Simulation summary

formula; space group; functional; D(E) averaged from about 0.4 eV below to about 0.4 eV above E_F [states/eV per atom]
Ag5PdBa6; C2/m; r2SCAN+D3(BJ)-ATM; 0.756